formula, space group, case, method, remark, result
Ni, "Fm3̄m, No. 225", "substitutional Au (Ni site) at the 1/2⟨110⟩ dislocation of edge character, 1/2⟨110⟩(111) slip system, dislocation line along ⟨112⟩, one defect every 8.7 Å along the dislocation", RPBE, -, "nearest-neighbor distance of Au in the bulk 2.59 Å; Löwdin charge of Au in the bulk 0.28 e; Hirshfeld-projected atomic moment of gold at a bulk site, away from the dislocation 0.02 μ_B"
unmodified ZrO₂(1̄11) in the monoclinic phase, -, "ordered monolayer of the thiol C10H5F17S (R-SH → RS* + H*, R = 1H,1H,2H,2H-perfluorodecyl, H* on a surface anion), Γ = 3.38 molecules nm⁻², 3/cell", rev-vdW-DF2, "not checked against measurements; protons moved, so the layer isn't quite the equation's product", "grafting energy per molecule from the vapour onto the ungrafted surface (favourable when negative) -1.81 eV; areal reaction energy ΔE/A (uncoated surface and gas as reference, ΔE < 0 favorable) -6.1 eV/nm²"
"otherwise clean Si(001)-2×1, with one P atom just under the site", -, "reaction SiH2Cl* → SiH2* + Cl* (decomposition of an adsorbed fragment; the group's Cl moves to a surface Si atom that is three or more bonds from its site, and its Si atom bonds to a surface Si atom that is two bonds from its site) at the two atoms of one dimer (Si-SiH2Cl and Si-Cl), 2.36 nm² cell", rev-vdW-DF2//r2SCAN+rVV10, "r2SCAN+rVV10 missed its lab check on barriers; a state with two lone dangling bonds may have a lower, spin-polarized form; its electronic state is in doubt", reverse barrier 1.02 eV
Al(C2H5)Cp adsorbed on Al-terminated θ-CuAl2(001), -, -, r2SCAN+rVV10//rev-vdW-DF2, the same calculation in rev-vdW-DF2 missed its lab check; a bond is so stretched that an adsorbate may be little more than its pieces, "ΔE_f (vs. Al(s), CH₄(g), H₂(g)) 7.19 eV"
the reaction SiN* → N* + Si* on Al/Co-terminated CoAl(110), -, -, RPBE//rev-vdW-DF2, -, barrier height from the adsorbed reactant to the transition state 0.78 eV
zinc-blende AsGa, -, "vacancy–aluminum defect pair (Va(Ga)–Al(Ga)), in the lowest-lying minimum on its diffusion path", PBEsol, a rival form or path lies close; the same calculation in r2SCAN missed its lab check, "relaxation volume (charge state -3, electron reservoir at the VBM) -18.4 Å3; relaxation volume ΔV_rel of the -3 charge state, Fermi energy at the conduction band edge -69.8 Å3"
gaseous Zn(OSiMe3), -, name: (trimethylsiloxo)zinc, ωB97X-D3(BJ), -, zero-point energy 3.135 eV
the reaction NH* → H* + N* on Ir(111) precovered with 7.8 NH per nm², -, 1.03 nm² cell, harmonic transition-state theory on optB88-vdW//rev-vdW-DF2, the same calculation in rev-vdW-DF2 missed its lab check on clean surfaces' barriers, "log₁₀ of the forward rate constant k_f (s⁻¹) at 200 °C 4.1; log₁₀ of the forward rate constant k_f (s⁻¹) at 300 °C 5.8; log₁₀ of the forward rate constant k_f (s⁻¹) at 400 °C 6.9; log10 of the reverse rate constant in s⁻¹ at 300 °C, per site at unit coverages 3.4"
gaseous Zr(GeH3)Cl3, -, name: trichloro(germyl)zirconium, ωB97M-V//ωB97X-D3(BJ), -, energy change of the cation on relaxation from the neutral geometry -0.72 eV; change in anion energy upon geometry optimization from the neutral structure -0.45 eV
In-Ga-O in the amorphous phase (In:Ga at. ratio 1:5), -, "O atom (bonded to 1 In and 2 Ga; 2.65 Å from the defect) at an O vacancy holding one H (charge -1; as H on metal; the missing O was bonded to 1 In and 3 Ga; nearest metals Ga at 1.5 Å, Ga at 2.1 Å, Ga at 2.1 Å, In at 2.3 Å and In at 3.5 Å)", HSE06 on r2SCAN geometries, "such values missed their lab check; a learned potential made the glass; metals trap two of the electrons, and in HSE06 such forms are almost never as stable as charge +1", ¹⁷O QCC (C_Q) 5.87 MHz
amorphous InGaZnO_x (In/Ga/Zn molar ratio 5/1/3), -, "In atom (bonded to 6 O; to 5 O without the defect; 3.82 Å from the defect) at interstitial H (charge -1; as H on metal; nearest metals In at 1.9 Å, In at 2.1 Å, Ga at 2.2 Å, Zn at 3.0 Å and Zn at 3.1 Å)", r2SCAN, "not checked against measurements; a learned potential made the glass; usually not the lowest form at this charge; without the cell's charged background, about 0.2 eV higher per unit of positive charge; with the core hole its sign may differ", initial-state In 1s core-level binding energy shift relative to the In average in the defect-free film 0.03 eV; initial-state ΔBE(In 1s) vs. the same atom without the defect -0.03 eV
bare anatase TiO2(101), -, "ordered monolayer of the thiol C2H6S (R-SH → RS* + H*, R = ethyl, H* on a surface anion), 2.58 molecules per nm², 1 per cell", rev-vdW-DF2, "this kind of calculation missed its lab check; such changes were mostly too negative; protons moved, so the layer isn't quite the equation's product", "work function change upon coating (vacuum level shift, no band bending) -1.32 eV"
reaction Ti(N(CH3)2)2(NH2)* → Ti(N(CH3)2)2* + NH2* on N/Ti-terminated TiN(100), -, -, rev-vdW-DF2, -, Ti-N bond length in the transition state (breaking bond) 3.31 Å; magnitude of the TS imaginary frequency with the slab atoms held fixed 103 cm-1; net charge on the adsorbate at the saddle point (Bader partitioning) -0.54 e; zero-point energy contribution to the forward activation barrier -0.01 eV
aqueous-phase H₂PO₄⁻ attack cleaving the Ti–N linkage of the Ti(OH)₃-NHTi(OH)₃ cluster representing an oxidized titanium nitride surface, -, "3 additional explicit water molecules, 1 M etchant, pathway in which the metal first binds the incoming group", LC-ωPBE-D3(BJ)/SMD//B3LYP-D4, "this method missed its lab check; includes the metal's uptake of water; the metal may hold too few waters; forms with a further bridge, which can be much lower, were left out", "Gibbs free energy of the reactant complex relative to the separated reactants at 25 °C -7.1 kJ/mol; ΔG‡(TS1) vs. separated reactants (Ti–O formation, 25 °C) -7.8 kJ/mol; intermediate free energy referenced to the free reactants (bond not yet broken, entering group other than water bonded to the metal, 25 °C) -60.3 kJ/mol; ΔG of TS2 vs. separated reactants (Ti–N cleavage, 25 °C) -20.2 kJ/mol; relative Gibbs energy of the post-reaction complex (25 °C, separated reactants as zero) -84.5 kJ/mol"
H2O adsorbed on amorphous SiO2 with 4.1 OH per nm², -, "coverage 0.69 per nm², intact", rev-vdW-DF2//r2SCAN+rVV10, "the same calculation in r2SCAN+rVV10 missed its lab check; one small patch, and a learned potential made the glass; the surface is metastable, as it has a lower form", "energy of adsorption, negative when adsorption is favorable -0.74 eV"
graphite(0001), -, "one impact of a neutral 14 eV Ar atom, incident at 60° from the normal, on a line that passes 1.80 Å from C at the top and 0.95 Å from C at the top, slab at 0 K, at the moment of the greatest force on the projectile", r2SCAN+rVV10 on r2SCAN geometries, "not checked against measurements; one trajectory, not a mean", "relative potential energy (reference: substrate at rest, projectile far from the surface) 2.84 eV"
4H-CSi, -, "titanium on the silicon site (Ti(Si)), at the 2a Wyckoff position with 4 C nearest neighbours, average distance 1.88 Å", DD-RSH-CAM, this method missed its lab check, most positive stable charge 0.00 e; lower limit of the stable charge states -1 e
gaseous RhMe3, -, name: trimethylrhodium, ωB97X-D3(BJ), -, Hirshfeld charge on Rh 0.37 e; q_Hirshfeld per Me ligand -0.12 e
"Sc–Te pair (neutral atoms, isolated)", -, "lowest electronic state found, unrestricted calculation", scalar-relativistic r2SCAN, -, net number of unpaired electrons at 0.25 Å 1; net number of unpaired electrons at 0.35 Å 1; net number of unpaired electrons at 0.4 Å 1; net number of unpaired electrons at 0.45 Å 1; net number of unpaired electrons at 0.5 Å 1; net number of unpaired electrons at 0.6 Å 1
amorphous InGaZnO_x (In/Ga/Zn molar ratio 2/1/1), -, "O atom (bonded to 2 In, 1 Ga and 1 Zn at 1.86 to 2.45 Å), pristine, quenched model 6", LAK on r2SCAN geometries, "such values missed their lab check; a learned potential made the glass; the sign means little, as η is near 1", ¹⁷O QCC (C_Q) -3.00 MHz
sinoite (N₂OSi₂), -, "zinc on the silicon site (Zn(Si)), spin magnetic moments of 2 and 1 μB in charge states 0 and -1, respectively, metastable in charge state -1", DD-r2SCAN, such values missed their lab check, "vertical luminescence energy for conduction-band electron capture, initial defect charge 0 4.79 eV; vertical photoionisation energy for electron release from charge state -1 6.89 eV; vertical emission energy for radiative capture of a hole by the defect in charge state -1 1.16 eV; Franck-Condon photoionization energy for hole release from charge 0 3.26 eV"
amorphous InGaZnO4 with 6.9 OH per nm², -, "reaction O-Sn(NMe2)3* + H2O → O-Sn(NMe2)2(OH)* + HNMe2 (co-reactant's ligand exchange; following O-H* + Sn(NMe2)4 → O-Sn(NMe2)3* + HNMe2; the grafted Sn is bonded to two O of the surface), 1.16 nm² cell", RPBE//r2SCAN+rVV10, not checked against measurements; one patch of a glass that a learned potential made, "reactant adsorption energy (negative if bound) -0.38 eV; reaction energy from separated reactants to separated products -0.76 eV; E_rxn at the most stable site found (separated products vs. separated reactants) -0.65 eV; reaction energy ΔE, separated reactants → adsorbed products (before desorption) -0.74 eV; E_des (product) -0.02 eV"
the aqueous equilibrium [Pd(NH3)2(H2O)2]²⁺ ⇌ [Pd(NH3)2(OH)(H2O)]⁺ + H⁺, -, -, LC-ωPBE-D3(BJ)/SMD//B3LYP-D4 with no outer waters and a literature proton hydration energy, the same calculation in ωB97M-V/SMD missed its lab check; the method's mean absolute error on like measurements is 4.1 log units, pKa value at 25 °C 5.6
electron-impact fragmentation of CF₃OCHF₂ gas into the anion CHF₂O⁻ and the cation CF₃⁺, -, parent molecule: difluoromethyl trifluoromethyl ether, ωB97M-V//ωB97X-D3(BJ), not checked against measurements, thermochemical threshold at 0 K 9.70 eV